compound; system; functional; remark; E_act vs. separately adsorbed reactants [eV]
surface reaction N2H4(ads) + Cl(ads) → NH2NH(ads) + HCl(ads) on Ir(111); -; RPBE//rev-vdW-DF2; a lower minimum lies just before the saddle; 0.78
the reaction acac* + HI* → Hacac* + I* on Ru(0001); Hacac: acetylacetone (enol), acac: acetylacetonate; RPBE//rev-vdW-DF2; a lower minimum lies just before the saddle; 0.11
surface reaction CH3N(C)CH2C(CH2)O(ads) + O(ads) → CH3N(C)CH2C(CH)O(ads) + OH(ads) on Ni(111); -; optB88-vdW//rev-vdW-DF2; the same calculation in rev-vdW-DF2 missed its lab check; 1.26
surface reaction Rh(CH2CHCH2)3(ads) + O(ads) → Rh(CH2CHCH2)2(CH2CHCH)(ads) + OH(ads) on Rh(111); -; optB88-vdW//rev-vdW-DF2; "the same calculation in rev-vdW-DF2 missed its lab check; a lower path, on which other bonds change too, may exist"; 0.80
the reaction acac* + CH3OH* → Hacac* + CH3O* on Mo(111); Hacac: acetylacetone (enol), acac: acetylacetonate; r2SCAN+rVV10//rev-vdW-DF2; "the same calculation in rev-vdW-DF2 missed its lab check; the saddle has no imaginary mode on a rigid slab"; 0.13
H2* + F* → HF* + H* on Al3Ti (110), Al-terminated surface; -; optB88-vdW//rev-vdW-DF2; "the same calculation in rev-vdW-DF2 missed its lab check; the saddle has no imaginary mode on a rigid slab; DFT didn't follow the whole path"; 1.38